DFT results

According to rVV10, SiSeSF₅ (Cm) (remark: doubtful: the cell and its end members may not have kept one structure) has an energy relative to the composition-weighted average of SiSe₂F₅ and SiS₂F₅ in their C2/m forms of -8.384 meV atom⁻¹.